Simulation summary

single Mn atom adsorbed on the Cl-passivated Si(100)-2×1 surface with one Cl per dimer atom
functional: DFT (PBEsol)
remark: the same calculation in r2SCAN+rVV10 missed its lab check on barriers; the adatom is metastable, as it's lower once it enters or rearranges the surface; it may sink or react before it hops
minimum activation energy for surface diffusion by hopping: 0.024 eV

single Ru adatom on Ta(110) covered by one pseudomorphic W layer
functional: RPBE
remark: not checked against measurements; the added element's arrangement is assumed
minimum activation energy for surface diffusion by hopping: 0.779 eV